First-principles data

[DFT (LDA)] SnCo₂Ti (P4/mmm), (110) face, 4.3 Å thick film (remark: doubtful): near-Fermi-level density of states (DOS, window half-width ≈ 0.2 eV) = 0.807 states/eV per atom
[SevenNet-0 (machine-learned potential)] Ta4FeCo (I422): C44 = 44.77 GPa, Poisson's ratio (Voigt–Reuss–Hill average) = 0.408, vL (polycrystal) = 4.395 km/s, transverse acoustic velocity vT in polycrystalline form = 1.729 km/s, Debye temperature ΘD from the average sound velocity = 233.6 K
[LAK] ZnHgMg₂Te₄ (Pm), point defect I_Te (next to 1 Hg, 1 Mg and 2 Zn), 1 of 16 replaced (remark: doubtful: it includes the strain energy of another functional's geometry): ΔE_sub = 0.50 eV
[DFT-PBEsol] Ni₂RuW₂Si₄ (P3m1), (11-20) face, 7.8 Å thick film: WF = 4.75 eV
[HISS] ZnPd₄Sc₂Y (R-3m), (11-20) face, 11.4 Å thick film: near-Fermi-level density of states (DOS, window half-width ≈ 0.2 eV) = 0.565 states/eV per atom
[DFT-HSE06] Nb₄SiBi₂, film, in (100) orientation,, ~10 Å thick, indexed on the ordered crystal's axes, outermost Nb replaced by Ta: near-Fermi-level density of states (DOS, window half-width ≈ 0.2 eV) = 0.395 states/eV per atom
[r2SCAN+D4] NaO (P63/mmc), (11-20) surface, 9.2 Å film: electron affinity = 1.23 eV
[DFT-r2SCAN] MgCN₂ (R-3m), point defect Ta_Mg, 1 of 16 replaced: calculated max. energy gap near EF = 2.911 eV, calculated E_LUMO − E_HOMO = 1.087 eV
[BLYP] Au2CuZn4 (R-3m), (0001) surface, 20.4 Å film: near-Fermi-level density of states (DOS, window half-width ≈ 0.2 eV) = 0.262 states/eV per atom
[DFT-HSE06] Ga₉Fe₂La (P6/mmm), point defect V_Ga× (10-fold site), supercell of 24 atoms: near-Fermi-level density of states (DOS, window half-width ≈ 0.4 eV) = 0.375 states/eV per atom
[rigid-ion Morse (force field)] Mg₃Sr₂BaO₆ (C2): mean atomic volume = 16.2 Å³ per atom
[DFT-r2SCAN] Ga4P3As (R3m), neutral Ga vacancy (site 5 of 8), 48-atom cell, from the pure elements: formation energy = 4.78 eV
[DFT-r2SCAN] TaZrC₂ (P3m1), point defect Hf_Ta (site 2 of 3), 1 of 9 replaced: near-Fermi-level density of states (DOS, window half-width ≈ 0.4 eV) = 0.244 states/eV per atom
[HISS] LaCuO3 (P21/c), (100) surface, 12.8 Å film: IP = 5.95 eV
[DFT-HSE06] Ge₃Si (P2₁/m), point defect Si_Ge× (site 1 of 3), +2% biaxial strain in the (001) plane ({10-10} of the parent hexagonal lattice), 32-atom supercell: calculated max. energy gap near EF = 0.503 eV, calculated E_LUMO − E_HOMO = 0.503 eV
[PET-OMAD-S (machine-learned potential)] Pb₃SSe₂ (P2₁/m), (010) face, 8.5 Å thick film: surface energy = 0.34 J/m2
[DFT-PBEsol] Co₂Fe₃ (I4/mmm): E_form = -0.02 eV atom⁻¹
[DFT-PBEsol] BiCa₂O₄ (Fd-3m), point defect V_O×, 56-atom simulation cell, with respect to the elemental phases (remark: doubtful: the cell isn't fully relaxed): formation energy = 1.21 eV
[DFT-PBEsol] NbP₂ (C2/m), (010) face, 4.9 Å thick film: WF = 4.39 eV
[HSE12s] RuTaZr, film, in (110) orientation,, around 11 Å in thickness: WF = 4.12 eV
[PET-OMAD-S (machine-learned potential)] BaYAg2 (P4/mmm), (110) surface, 8.0 Å film: surface energy = 0.57 J/m2
[vdW-DF2] SbSe₂ (P-3m1), two-dimensional structure, thickness of 2 layers: near-Fermi-level density of states (DOS, window half-width ≈ 0.2 eV) = 0.781 states/eV per atom
[HLE16] RbNaMgO2 (C2/c), (001) surface, 9.3 Å film: IP = 3.98 eV
[HISS] SrAg2Te2 (C2/c), (001) surface, 10.1 Å film: IP = 5.43 eV